{"formula": "diamond cubic Si", "sg": "Fd-3m", "case": "Al on Si's site next to S on Si's site, charge 0, spin 1/2, about Cs symmetry, nucleus: Si with 4 Si at 2.35 to 2.36 Å, 5.77 Å from the atom with the most spin, mean of 2 alike", "xc": "r2SCAN on HSE06 geometries", "remark": "the isotropic part lacks core polarization", "²⁹Si isotropic hyperfine coupling constant [MHz]": -30.7, "axial spin-dipolar term b of the ²⁹Si A-tensor (A∥ = a_iso + 2b) [MHz]": -1.59}
{"formula": "β-Si3N4", "sg": "P63/m", "case": "Au on Si's site, charge 0, spin 1/2, about C1 symmetry, nucleus: Si with 4 N at 1.69 to 1.74 Å, 1.69 Å from the atom with the most spin, the lower in isotropic coupling's size of 2 such", "xc": "PBEsol on HSE06 geometries", "remark": "the ground state is unsure; the isotropic part lacks core polarization", "²⁹Si isotropic hyperfine coupling constant [MHz]": 5.35, "axial spin-dipolar term b of the ²⁹Si A-tensor (A∥ = a_iso + 2b) [MHz]": -1.33}
{"formula": "4H-carborundum", "sg": "P63mc", "case": "point defect Si_i, 4H polytype, charge -1, spin 1/2, about C1 symmetry, nucleus: Si with 2 C at 1.79 to 1.85 Å and 3 Si at 2.04 to 2.48 Å, part of the defect and with the most spin", "xc": "r2SCAN on HSE06 geometries", "remark": "this charge is never the stable one; the isotropic part lacks core polarization", "²⁹Si isotropic hyperfine coupling constant [MHz]": -226, "axial spin-dipolar term b of the ²⁹Si A-tensor (A∥ = a_iso + 2b) [MHz]": -54.7}
{"formula": "alpha-quartz silicon(IV) oxide", "sg": "P3221", "case": "O_i-O_i complex, charge +1, spin 1/2, about C2 symmetry, nucleus: Si with 4 O at 1.60 to 1.62 Å, 3.59 Å from the atom with the most spin, mean of 2 alike", "xc": "r2SCAN on HSE06 geometries", "remark": "the isotropic part lacks core polarization", "²⁹Si isotropic hyperfine coupling constant [MHz]": 0.39, "axial spin-dipolar term b of the ²⁹Si A-tensor (A∥ = a_iso + 2b) [MHz]": -0.31}